zinc indium gallium oxide ZnInGaO4 in No. 160, magnesium in an interstitial position (Mg(i)), modeled as ordered, q = +2 defects at 1E20/cm³, no phonon scattering by electrons or holes / PBEsol (partly with r²SCAN force constants) + T-matrix and Boltzmann transport (remark: the same calculation in r2SCAN missed its lab check on dopants that give free carriers; the defect's scattering is probably a little low; the real, disordered material conducts heat much less well) / mean phonon-defect scattering rate (0.5 THz) 0.028 ns⁻¹ / mean phonon-defect scattering rate (1 THz) 0.37 ns⁻¹ / mean phonon-defect scattering rate (1.5 THz) 2.2 ns⁻¹ / mean phonon-defect scattering rate (2 THz) 11 ns⁻¹ / mean phonon-defect scattering rate (3 THz) 110 ns⁻¹ / mean phonon-defect scattering rate (4 THz) 120 ns⁻¹
bare Al(110) following bromine adsorption, 2.2 × 10¹⁴ cm⁻² Br added, reaction Br(g) → Br(surface), cell area 0.90 nm² / r²SCAN+rVV10 (remark: this method missed its lab check) / mean reaction energy (from zero up to this coverage) -3.36 eV
reaction Ru(dmbd)(CO)2* → Ru(CO)2* + dmbd* on Ru(10-11), dmbd: 2,3-dimethylbutadiene / r²SCAN+rVV10//rev-vdW-DF2 (remark: this method puts whole depositions too far uphill) / reaction energy (each species adsorbed separately) -0.56 eV
neutral Ar atom interacting with a neutral Cu atom in vacuum, classical trajectories on the repulsive branch of the lowest potential curve found, at the stated c.m. energy / scalar-relativistic r²SCAN (remark: not checked against measurements) / momentum-transfer cross section (at 100 eV) 3.14 Å² / momentum-transfer cross section (at 300 eV) 1.85 Å² / momentum-transfer cross section (at 1000 eV) 0.987 Å² / momentum-transfer cross section (at 3000 eV) 0.476 Å²
clean (110) facet of W, tricarbonyl(trimethylenemethane)ruthenium adsorbed on a full inhibitor layer of aniline (bound by aniline → C6H6N* + ½ H2; 2.0 per nm²), supercell area of 1.48 nm² / r²SCAN+rVV10 (remark: the adsorbed molecule has taken so much charge that it has all but reacted) / shortest distance from the molecule's C to the surface's W 2.14 Å / height of the precursor's Ru above the undisturbed layer's top heavy atom 0.0 Å / net Bader charge of the adsorbed molecule -3.40 e
reaction Mo(N(CH3)2)2(NH3)* → Mo(N(CH3)2)2(NH2)* + H* on Mo/N-terminated β-Mo2N(001) / rev-vdW-DF2 (remark: this method puts whole depositions too far uphill) / reaction energy (each species adsorbed separately) -0.21 eV
Zn grown pseudomorphically on Rh(111) / RPBE (remark: the same calculation in r2SCAN+rVV10 missed its lab check on wetting) / energy per atom to add monolayer 1 from the unstrained bulk metal (negative if it wets) -0.75 eV / energy per atom to add monolayer 2 from the unstrained bulk metal -0.10 eV / energy per atom to add monolayer 3 from the unstrained bulk metal -0.03 eV / change in surface energy from the first monolayer, against the bulk metal -1.86 J/m² / binding energy per atom of the first monolayer against free atoms (positive if bound) 1.49 eV / energy per atom to bury the first monolayer under the substrate's top layer 0.18 eV
pristine (100) surface of TiN, RuO4 adsorbed on a full inhibitor layer of butanethiol (bound by BuSH → C4H9S* + ½ H2; 5.6 per nm²), supercell area of 1.78 nm² / transition-state theory on rev-vdW-DF2//r²SCAN+rVV10 (remark: not checked against measurements; the reference layer relaxed to a lower form; with estimated vibrations) / Arrhenius activation energy of molecular desorption (250 °C) 0.35 eV / log10 of the rate constant of molecular desorption in s⁻¹ (150 °C) 11.2 / log10 of the rate constant of molecular desorption in s⁻¹ (250 °C) 12.0 / log10 of the rate constant of molecular desorption in s⁻¹ (350 °C) 12.5
tetragonal ZrO2:Ga,Nb (P42/nmc, 6.25% Ga and 6.25% Nb relative to all cations), fully relaxed Zr28Ga2Nb2O64 supercell, one special quasi-random structure / DFT-LDA (remark: not checked against measurements; the cell is held, and may deform if free) / mean optical permittivity 5.62
β-phase ZrF4(-111), top Zr atom (originally bonded to 6 F) carrying 1 NH3, cell area 1.80 nm² / r²SCAN+rVV10 (remark: a state may be metastable) / Bader charge of the Zr atom 2.86 e / total Bader charge of the ligands 0.15 e / outward displacement of the Zr atom 0.11 Å / length of the Zr atom's shortest bond to the surface 2.07 Å / number of the Zr atom's remaining bonds to the surface 5
gaseous La(iPr-fmd)2, name: bis(N,N'-diisopropylformamidinato)lanthanum / ωB97X-D3(BJ) / shortest La-N distance (center to ligand) 2.485 Å / longest La-N distance (center to ligand) 2.508 Å / smallest N-La-N angle 55 degrees / largest N-La-N angle 140 degrees
clean Si(001)-(2×1) modelled with a four-dimer supercell, reaction PH3(g) → PH2* + H* (dissociative adsorption) at the two atoms of one dimer (bare Si and bare Si), surface supercell of 1.18 nm² / r²SCAN+rVV10 / P-Si distance at the transition state (a bond that the reaction forms) 2.28 Å / H-Si distance at the transition state (a bond that the reaction forms) 2.05 Å / P-H distance at the transition state (a bond that the reaction breaks) 1.57 Å / lower bound on the transition state's imaginary frequency 911 cm-1
ferroelectric orthorhombic ZrO2, rhodium-for-zirconium substitution (Rh(Zr)) / r²SCAN with HSE06 band edges (remark: less sure for a partly filled d or f shell; the host's gap may be too narrow) / transition level above valence band (-1/-2) 3.60 eV / transition level below conduction band (-1/-2) 1.90 eV / transition level above valence band (-2/-3) 3.96 eV / transition level below conduction band (-2/-3) 1.54 eV
reaction of TiI4 with N2H4 to form Ti(NH2NH)I3 and HI in the gas phase / CCSD(T)//ωB97X-D3(BJ) (remark: the same calculation in ωB97M-V missed its lab check on transition metals' reaction enthalpies) / reaction enthalpy at 298 K -4.5 kJ/mol
clean (110) facet of Mo, reaction [C8H17S]* + MoCl5 → Cl* + [C8H17S]MoCl4* at a full inhibitor layer of 1-octanethiol (bound by OctSH → C8H17S* + ½ H2; 5.9 per nm²), less one molecule per cell,, cell footprint 1.54 nm², gas pressure set to 10 Pa / transition-state theory on optB88-vdW//r²SCAN+rVV10 (remark: not checked against measurements; each molecule is taken to wait as the bound ion; from a constrained structure, not a true saddle; the adsorbed precursor is ionized, so this holds only at about one per cell; the rate leaves out the wait in a deeper state, so may be far too fast; the reference layer relaxed to a lower form; the top may be a constrained point on the way into the layer; with estimated vibrations) / Arrhenius activation energy of the reaction from the adsorbed state (400 °C) 1.18 eV / log10 of the rate constant of the reaction from the adsorbed state in s⁻¹ (400 °C) 3.4
C_Si–H complex near the interface between SiO2 and the polar faces of 4H-SiC, 4H-SiC(0001) Si-face/SiO2, interface no. 1, 3.2 Å on the semiconductor side / HSE (remark: one site in one model; the passivant doesn't stay bonded at the defect; not checked against measurements) / binding energy (positive if bound) relative to a free H atom (charge +1 before and after) 3.94 eV / binding energy (positive if bound) relative to a free H atom (charge 0 before and after) 2.09 eV / binding energy (positive if bound) relative to a free H atom (Fermi level at the VBM of 4H-SiC) 3.60 eV / binding energy (positive if bound) relative to a free H atom (Fermi level at mid-gap of 4H-SiC) 2.09 eV
MFM capacitor at V = 0 (film: Pca21 Hf0.5Zr0.5O2 (001), both electrodes: HfN (111) with Hf termination), 8 cation planes thick, ordered alloy, rock-salt HfN strained to fit the film, abrupt single-domain model, polarization counted from cubic fluorite, planes counted from the interface that the polarization points away from / r²SCAN+rVV10 (remark: not checked against measurements; the electrode is strained by up to 5.3%; the film became distorted at an interface) / out-of-plane polar cation-anion offset in cation plane 2 0.25 Å / out-of-plane polar cation-anion offset in cation plane 3 0.26 Å / out-of-plane polar cation-anion offset in cation plane 4 0.26 Å / out-of-plane polar cation-anion offset in cation plane 5 0.26 Å / out-of-plane polar cation-anion offset in cation plane 6 0.26 Å / out-of-plane polar cation-anion offset in cation plane 7 0.18 Å
a-GeS2, one H2 molecule, at the TS, bottleneck of one cell, ring = 9 Ge + 8 S, d(bottleneck center–nearest atom) = 2.37 Å in the unperturbed host, guest–host d_min = 2.49 Å for H···S / r²SCAN+rVV10 (remark: a learned potential made the glass; the top is approximate, as no saddle converged) / Bader charge of the molecule -0.03 e / bond length in the molecule 0.746 Å / largest displacement of an atom of the glass 0.49 Å / strain energy of the glass 0.17 eV
the (10-11) twin boundary in WC-type TaN / LAK + Landauer transport (remark: the same calculation in r2SCAN missed its lab check on pure metals' clean boundaries; sensitive to the cell, as the crystal has few channels) / specific resistance 74.3 fΩ m² / mean electron reflection probability 64.9 % / Landauer conductance per area 0.008737 ×10¹⁵ S/m²
platinum silicide PtSi in No. 62, cobalt-for-silicon substitution (Co(Si)) / PBEsol + defect scattering theory (remark: not checked against measurements; the crystal distorts easily, so it may depend on the cell; the functionals differ widely) / residual resistivity in the dilute limit (averaged over directions) 32.7 μΩ cm per at.% / residual resistivity in the dilute limit (along a) 27.6 μΩ cm per at.% / residual resistivity in the dilute limit (along b) 31.6 μΩ cm per at.% / residual resistivity in the dilute limit (along c) 39.0 μΩ cm per at.%
gas-phase reaction [CuF]2 → 2 CuF / ωB97M-V//PBE0-D3(BJ) (remark: not checked against measurements; unsure, as CCSD(T) disagrees) / dissociation enthalpy at 298 K 167.5 kJ/mol / Gibbs energy of reaction at 298 K and 1 bar 130 kJ/mol / Gibbs energy of reaction at 500 K and 1 bar 104 kJ/mol / Gibbs energy of reaction at 700 K and 1 bar 79 kJ/mol
wurtzite Al0.67Sc0.33N with Mg on 18.8% of the cation sites and compensating vacancies on 6.25% of the N sites, stress-free, one quasi-random Al23Sc16Mg9N45 cell, single domain / HSE (remark: not checked against measurements) / elastic constant C11 240 GPa / elastic constant C12 124 GPa / elastic constant C13 103 GPa / elastic constant C33 111 GPa / elastic constant C44 88 GPa
single Sb atom on freestanding 1T-HfSe2 monolayer with two Se vacancies at nearest sites on opposite faces / rev-vdW-DF2 on r²SCAN+rVV10 geometries (remark: not checked against measurements; may not be converged; the empty opening is metastable; leaving the opening costs more) / barrier to pass through the sheet from where it lands 1.39 eV
gas-phase dissociation GaMe3(NH3) → GaMe2(NH3) + CH3 / CCSD(T)//ωB97X-D3(BJ) (remark: not checked against measurements) / bond dissociation energy at 0 K 3.37 eV